crystal  symmetry  system  theory  remark  result
KLiTa2O6  Pmm2  -  HSE06@PBE  -  calculated Eg 4.01 eV
MnFePtCo intermetallic  No. 99  -  PBEsol  doubtful  atomic volume 12.4 A^3/atom
titanium vanadium silicide (TiVSi₄)  No. 22  constrained to the TiNbSi₄ lattice  LDA (VWN)  -  density of states N(E) averaged over approximately EF ± 0.2 eV 0.349 states/eV per atom
Ge3Hf3N8  P-6  -  HSE06@PBE  -  calculated Eg 2.91 eV